1. Pd2AuAgSn4 (P2/m), neutral Sn-site vacancy (next to 2 Ag, 1 Au and 3 Pd), 32-atom cell, μi = μi(pure element): r2SCAN+SOC (remark: doubtful: it includes the strain energy of another functional's geometry) formation energy E_f 1.60 eV
2. (11-20)-oriented InAl3P2Sb2 surface (P3m1), 8.3 Å thick film: r2SCAN meta-GGA IP 5.32 eV
3. Sr2Ir2GaSi (P4mm): v2-sregTM DOS within ~0.4 eV of EF 0.483 states/eV per atom
4. (1 0 1)-oriented Co5GeSi4 surface (P4/m), 9.7 Å thick film: BEEF-vdW DOS within ~0.2 eV of EF 0.727 states/eV per atom